Simulation summary

ordered YIr<sub>2</sub>Sn<sub>0.5</sub>Ge<sub>1.5</sub> (space group P-4m2) by r²SCAN -> Drude plasma frequency 3.90 eV, square root of the mean-square Fermi velocity 4.85 ×10⁵ m/s, product of electrical resistivity ρ and carrier mean free path λ 16.8 ×10⁻¹⁶ Ω m², lowest Drude plasma frequency 2.58 eV, ω<sub>p</sub>,max 4.41 eV, ρλ along the most favorable axis 13.4 ×10⁻¹⁶ Ω m²